Calculated properties

| formula | case | method | remark | electron-impact total ionization cross section (TICS) at 100 eV [Å²] | electron-impact total ionization cross section (TICS) at 200 eV [Å²] | electron-impact total ionization cross section (TICS) at 500 eV [Å²] | electron-impact total ionization cross section (TICS) at 1000 eV [Å²] |
|---|---|---|---|---|---|---|---|
| gaseous CHFBr2 | name: dibromofluoromethane | binary-encounter-Bethe (BEB) theory on Hartree-Fock orbitals with an ωB97M-V threshold | not checked against measurements | 9.93 | 7.86 | 4.62 | 2.80 |
| gaseous TaCl5(NCMe) | name: (acetonitrile)pentachlorotantalum | binary-encounter-Bethe (BEB) theory on Hartree-Fock orbitals with an ωB97M-V threshold | not checked against measurements; its ionization threshold is unsure; Hartree-Fock's electronic state may differ from DFT's | 24.0 | 18.9 | 11.0 | 6.64 |
| gaseous WCl5(SH) | name: pentachloro(sulfanyl)tungsten | binary-encounter-Bethe (BEB) theory on Hartree-Fock orbitals with an ωB97M-V threshold | not checked against measurements; Hartree-Fock's electronic state may differ from DFT's | 21.4 | 16.7 | 9.65 | 5.80 |
| gaseous SnCl2(NH2)2 | name: diamidodichlorotin | binary-encounter-Bethe (BEB) theory on Hartree-Fock orbitals with an ωB97M-V threshold | not checked against measurements | 13.7 | 10.7 | 6.23 | 3.75 |
| gaseous GeH2Me2 | name: dimethylgermane | binary-encounter-Bethe (BEB) theory on Hartree-Fock orbitals with an ωB97M-V threshold | not checked against measurements | 9.60 | 7.35 | 4.19 | 2.51 |
| gaseous OsO2Cl | name: chlorodioxoosmium | binary-encounter-Bethe (BEB) theory on Hartree-Fock orbitals with an ωB97M-V threshold | not checked against measurements; Hartree-Fock's electronic state may differ from DFT's | 9.25 | 7.81 | 4.83 | 2.99 |
| gaseous CoH2 | name: cobalt dihydride | binary-encounter-Bethe (BEB) theory on Hartree-Fock orbitals with an ωB97M-V threshold | not checked against measurements; its ionization threshold is unsure; Hartree-Fock's electronic state may differ from DFT's | 4.18 | 3.44 | 2.19 | 1.40 |
| gaseous VOCl3 | name: trichlorooxovanadium | binary-encounter-Bethe (BEB) theory on Hartree-Fock orbitals with an ωB97M-V threshold | not checked against measurements; Hartree-Fock's electronic state may differ from DFT's | 12.2 | 9.89 | 5.93 | 3.62 |
| gaseous AlH(OH)2 | name: hydridodihydroxoaluminium | binary-encounter-Bethe (BEB) theory on Hartree-Fock orbitals with an ωB97M-V threshold | not checked against measurements | 6.34 | 5.24 | 3.18 | 1.95 |
| gaseous ZnHMe | name: hydrido(methyl)zinc | binary-encounter-Bethe (BEB) theory on Hartree-Fock orbitals with an ωB97M-V threshold | not checked against measurements | 6.28 | 5.19 | 3.30 | 2.11 |
| gaseous NtBu | name: tert-butylnitrene | binary-encounter-Bethe (BEB) theory on Hartree-Fock orbitals with an ωB97M-V threshold | not checked against measurements | 11.7 | 9.39 | 5.55 | 3.37 |
| gaseous TaF4(OSiMe3) | name: tetrafluoro(trimethylsiloxo)tantalum | binary-encounter-Bethe (BEB) theory on Hartree-Fock orbitals with an ωB97M-V threshold | not checked against measurements; Hartree-Fock's electronic state may differ from DFT's | 18.6 | 15.9 | 9.98 | 6.22 |
| gaseous AlH2(NCO) | name: dihydrido(isocyanato)aluminium | binary-encounter-Bethe (BEB) theory on Hartree-Fock orbitals with an ωB97M-V threshold | not checked against measurements | 7.40 | 5.98 | 3.57 | 2.18 |
| gaseous CHF2OCH3 | name: difluoromethyl methyl ether | binary-encounter-Bethe (BEB) theory on Hartree-Fock orbitals with an ωB97M-V threshold | not checked against measurements | 7.64 | 6.81 | 4.38 | 2.76 |
| gaseous OCH2CF3 | name: 2,2,2-trifluoroethoxyl radical | binary-encounter-Bethe (BEB) theory on Hartree-Fock orbitals with an ωB97M-V threshold | not checked against measurements | 7.40 | 6.83 | 4.52 | 2.88 |
| gaseous NiCl2 | name: nickel dichloride | binary-encounter-Bethe (BEB) theory on Hartree-Fock orbitals with an ωB97M-V threshold | not checked against measurements; Hartree-Fock's electronic state may differ from DFT's | 8.59 | 6.99 | 4.29 | 2.68 |
| gaseous SiHMeCl2 | name: dichloro(methyl)silane | binary-encounter-Bethe (BEB) theory on Hartree-Fock orbitals with an ωB97M-V threshold | not checked against measurements | 11.5 | 8.93 | 5.11 | 3.06 |
| gaseous SiOCl(OH) | name: chloro(hydroxo)oxosilicon | binary-encounter-Bethe (BEB) theory on Hartree-Fock orbitals with an ωB97M-V threshold | not checked against measurements | 8.42 | 6.94 | 4.19 | 2.57 |
| gaseous SiBr4 | name: silicon tetrabromide | binary-encounter-Bethe (BEB) theory on Hartree-Fock orbitals with an ωB97M-V threshold | not checked against measurements | 16.6 | 12.4 | 6.95 | 4.13 |
| gaseous WOCl4(NHMe2) | name: tetrachloro(dimethylamine)oxotungsten | binary-encounter-Bethe (BEB) theory on Hartree-Fock orbitals with an ωB97M-V threshold | not checked against measurements; Hartree-Fock's electronic state may differ from DFT's | 23.5 | 18.9 | 11.1 | 6.77 |
| gaseous InCl3(CO) | name: carbonyltrichloroindium | binary-encounter-Bethe (BEB) theory on Hartree-Fock orbitals with an ωB97M-V threshold | not checked against measurements | 14.7 | 11.9 | 7.18 | 4.41 |
| gaseous SO2(OH) | name: hydroxodioxosulfur | binary-encounter-Bethe (BEB) theory on Hartree-Fock orbitals with an ωB97M-V threshold | not checked against measurements | 6.42 | 5.64 | 3.57 | 2.23 |
| gaseous H2S2 | name: disulfane | binary-encounter-Bethe (BEB) theory on Hartree-Fock orbitals with an ωB97M-V threshold | not checked against measurements | 7.54 | 5.62 | 3.14 | 1.86 |
| gaseous SiCl4 | name: silicon tetrachloride | binary-encounter-Bethe (BEB) theory on Hartree-Fock orbitals with an ωB97M-V threshold | not checked against measurements | 13.8 | 10.7 | 6.12 | 3.67 |